DFT results

ZnMnCrO4 (space group P43) | DFT-r2SCAN | lowest energy among non-FM spin configurations, referenced to FM -30 meV per magnetic atom
triclinic F2HfO3Te (space group P-1) | r²SCAN+rVV10 | mass per unit volume 7.63 g/cm^3 | energy above the convex hull of competing phases 6 meV per atom | cohesive energy per atom 5.57 eV/atom
tetragonal CsOTe2Ti2 (space group P4/mmm) | PBEsol+DMFT at 600 K with a fixed double counting, paramagnetic | Eg (DMFT, paramagnetic) 0.0 eV | DMFT mass renormalization 1.7 | DMFT Sommerfeld coefficient per mole of formula units 11.6 mJ/(mol K²) | largest instantaneous local magnetic moment along one axis from DMFT 1.59 Bohr magnetons | max. long-lived local moment mz (DMFT, PM phase) 0.5 Bohr magnetons
NaLi2NbO4 (space group I-42m) | DFT-r2SCAN | volume per atom 11.8 Å³ per atom
KBiF4 (space group I41/amd) | DFT-r2SCAN | volume per atom 16.2 Å³ per atom
NaSn2BS6 (space group I-42d) | DFT-HSE06 | calculated smallest direct gap 3.04 eV
monoclinic O7V3 (space group C2) | DFT-r2SCAN | mass per unit volume 1.50 g/cm^3 | energy above the convex hull of competing phases 81 meV per atom | cohesive energy per atom 5.84 eV/atom [experiment: O7V3 (C2/c): density 3.58 g/cm³]
monoclinic B4CoFe3 (space group Pm) | DFT-PBE | largest site-resolved magnetic moment 1.40 Bohr magnetons | spontaneous magnetization 0.00 T | magnitude of the spin polarization at the Fermi level 0.0 % | lowest energy among non-FM spin configurations, referenced to FM -6 meV per magnetic atom
FeO3Pr perovskite | DFT-HSE06 (remark: 4f moments left out) | largest site-resolved magnetic moment 3.98 Bohr magnetons | spontaneous magnetization 0.00 T | lowest energy among non-FM spin configurations, referenced to FM -210 meV per magnetic atom [experiment: saturation magnetisation 0.0071 T (weak ferromagnetism of canted antiferromagnet)]
hexagonal Bi2CaIn2 (space group P63/mmc) | DFT-PBE | magnetization M 0.00 Bohr magnetons per atom
β-Li3O4P | evGW0 | calculated Eg 10.29 eV [experiment: Li3O4P (γ, Pnma): band gap 8.0 eV (single crystal)]
orthorhombic F7HfKZn (space group Cmcm) | DFT-PBE | ΔHf -3.17 eV/atom
Cs2PdF7 (space group I4/mmm) | DFT-r2SCAN | magnetization M 0.10 Bohr magnetons per atom
Cs2RuI6 (space group I4/mmm) | r²SCAN+rVV10 | ΔHf -0.89 eV/atom
Li2CoRhS4 (space group C2/c) | DFT-r2SCAN | mass per unit volume 4.21 g/cm^3 | energy above the convex hull of competing phases 3 meV per atom | cohesive energy per atom 4.07 eV/atom
Ba2CoGeO6 (space group P21) | r²SCAN+U | magnetization M 0.00 Bohr magnetons per atom
Ca5Pt2Bi (space group I4/mcm) | DFT-r2SCAN | volume per atom 28.2 Å³ per atom
cubic CrW3 (space group Pm-3n) | DFT-PBE | B0 287 GPa
orthorhombic AgF2 (space group Pbca), bands: r2scan | DFT-r2SCAN | bandwidth W of the frontier d manifold 1.75 eV | maximum hopping amplitude t_max of the frontier d bands 0.208 eV | frontier d-level spread 0.00 eV
Rb3SrTlSn3 (space group Cmc21) | DFT-HSE06 | calculated smallest direct gap 1.07 eV
Cs6AuO2Cl (space group P-6m2) | DFT-r2SCAN | ΔHf -1.21 eV/atom
orthorhombic O2V (space group Pbcn) | DFT-PBEsol | largest site-resolved magnetic moment 0.81 Bohr magnetons | spontaneous magnetization 0.41 T | magnitude of the spin polarization at the Fermi level 100 % | lowest energy among non-FM spin configurations, referenced to FM 46 meV per magnetic atom
RbLi2NbS4 (space group I-42m) | DFT-HSE06 | calculated Eg 3.08 eV
KMnO2 (space group Pmmn) | r²SCANh | calculated smallest direct gap 3.48 eV | mass per unit volume 4.01 g/cm^3